Calculated properties

At the DFT-LDA level, Al-doped rutile TiO2 with 2 Al replacing Ti and 1 O vacancy per 16 formula units (lowest-energy arrangement considered, (101) film with in-plane lattice parameters fixed to those of SnO2, SG P1, axes as in ideal rutile) (remark: the same calculation in PBEsol on the r2SCAN+rVV10 structure missed its lab check; the rutile cell can't hold a distortion that may lower it; for one orientation of the dopants) shows a high-frequency dielectric constant along a of 5.72, an electronic dielectric constant ε_∞ along b of 5.71 and an electronic (ion-clamped) permittivity along c of 7.24. According to RPBE on rescaled rev-vdW-DF2 geometries, substitutional N at a top-layer Al site of the Al-terminated Al3Ta(110) surface (structural relaxation displaces nitrogen from the site) (remark: the same calculation in rev-vdW-DF2 missed its lab check on pure metals) has a reaction energy of N-for-Al substitution by NH3 gas, with 3/2 H2(g) and solid Al as by-products of 2.18 eV and a segregation energy ΔE_seg referenced to a like site 5.3 Å beneath the surface (negative values favour this site) of -0.56 eV. According to HSE06 + transition-state theory with r2SCAN prefactors, oxygen vacancy (V_O) in amorphous gallium zinc oxide with Ga:Zn = 5:1 (mean over samples) (remark: a learned potential made the glass; not checked against measurements) has a log10 of the defect diffusion coefficient in cm²/s at 100 °C, with the Fermi level at the CBM and trapping at charge 0 of -32.3, a log10 of the defect diffusion coefficient in cm²/s at 200 °C, with the Fermi level at the CBM and trapping at charge 0 of -25.5, a log10 of the defect diffusion coefficient in cm²/s at 300 °C, with the Fermi level at the CBM and trapping at charge 0 of -21.1 and a log10 of the defect diffusion coefficient in cm²/s at 400 °C, with the Fermi level at the CBM and trapping at charge 0 of -18.0. According to r²SCAN, an O atom (bonded to 2 Ga and 1 Zn; 2.81 Å from the defect) at an O vacancy holding two H (charge +2; as one H on metal and a hydroxyl; the missing O was bonded to 1 In, 1 Ga and 2 Zn; nearest metals Ga at 1.9 Å, Zn at 2.1 Å, Zn at 2.5 Å, In at 2.6 Å and Ga at 3.5 Å) in amorphous InGaZnO4 (cooled at 3 K/ps) (remark: not checked against measurements; a learned potential made the glass; includes a lasting rearrangement of the glass; without the cell's charged background, about 0.2 eV higher per unit of positive charge; with the core hole its sign may differ) has an O 1s BE shift (initial state only) vs. mean O BE of the defect-free film of 0.28 eV and an initial-state oxygen 1s core-electron binding energy minus that of the same atom without the defect of 0.11 eV. According to optB88-vdW//rev-vdW-DF2, the reaction Ta(CH3)3(NH2)Cl2* + H* → Ta(CH3)2(NH2)Cl2* + CH4* on N-terminated ε-TaN(10-11) (remark: this method puts whole depositions too far uphill; a bond is so stretched that an adsorbate may be little more than its pieces; a pose with a barely broken bond is lower) has a reaction energy for separately adsorbed reactants and products of -1.69 eV. According to HSE, wurtzite ZnO with Se on 2.08% of the anion sites (stress-free, Zn48O47Se cell) (remark: not checked against measurements) has an ε_⊥^S (static, E ⊥ c) of 8.30 and a κ_33 (static, fixed strain) of 9.28. According to LAK, BaRhGe3 in I4mm, No. 107 (r2SCAN-relaxed structure) has a G/A (ballistic) across (001) of 0.406 ×10¹⁵ S/m², a G/A (ballistic) across (100) of 0.347 ×10¹⁵ S/m², a G/A (ballistic) across (110) of 0.338 ×10¹⁵ S/m², a G/A (ballistic) across (101) of 0.374 ×10¹⁵ S/m² and a G/A (ballistic) across (111) of 0.353 ×10¹⁵ S/m². According to r2SCAN+rVV10, the reaction Cl* + H* → HCl(g) (recombinative desorption) at the two atoms of the upper terrace's last dimer (Si-Cl and Si-H) on otherwise H-covered Si(001)-2×1 with rebonded SB steps (4.73 nm² cell) (remark: a bare dimer is flat rather than buckled in some state) has a TS distance between the Cl and H atoms that become bonded of 1.33 Å, a R(Si-H) in the transition-state geometry, bond broken of 2.40 Å, a R(Si-Cl) in the transition-state geometry, bond broken of 3.15 Å and a minimum possible magnitude of the imaginary frequency at the saddle point of 37 cm^-1. At the ωB97M-V//ωB97X-D3(BJ) level, the gas-phase electron-impact dissociative ionization e + SOCl2 → SCl2⁺ + O + 2e (remark: not checked against measurements) shows an E_th (thermochemical, 0 K) of 13.74 eV. According to r2SCAN ΔSCF, interstitial O next to interstitial O in alpha-Al2O3 in R-3c (charge 0, atom: O with 4 Al at 1.80 to 2.12 Å and 1 O at 2.19 Å, 2.5 Å from the defect) (remark: such values missed their lab check) has a ΔBE(O 1s) vs. defect-free bulk of -0.59 eV, an initial-state contribution to the O 1s core-level shift relative to the perfect crystal of -0.56 eV and a final-state relaxation contribution to the O 1s BE shift from the perfect-lattice value of -0.03 eV. According to HSE06 on r2SCAN geometries, an O atom (bonded to 1 Ga and 2 Zn; 2.84 Å from the defect) at an O vacancy (charge +2; the missing O was bonded to 1 In, 1 Ga and 2 Zn; nearest metals Zn at 2.1 Å, Zn at 2.2 Å, In at 2.4 Å, Ga at 2.5 Å and In at 3.0 Å) in amorphous In-Ga-Zn oxide (In:Ga:Zn = 2:1:3) (remark: such values missed their lab check; a learned potential made the glass) has a ¹⁷O quadrupole coupling constant (C_Q) of -3.03 MHz. According to HSE06 on r2SCAN+rVV10 geometries, a polar o-phase (Pca21) ZrO2 (001) film with 4 layers of metal ions and vacuum on both sides (polar axis along c, uptake of 2 H2O per face per 27 Å² cell, face polarity as cut) (remark: not checked against measurements) has a parent bulk phase energy with the monoclinic (P21/c) bulk set to zero of 62.7 meV per cation.